SrRh2Sn2 (space group I4/mmm), (101) surface, 4.1 Å film | r²SCAN | avg. NN distance r_NN: 2.758 angstrom | distance between the top and bottom atomic planes of the slab: 3.773 angstrom | minimum interatomic distance: 2.572 angstrom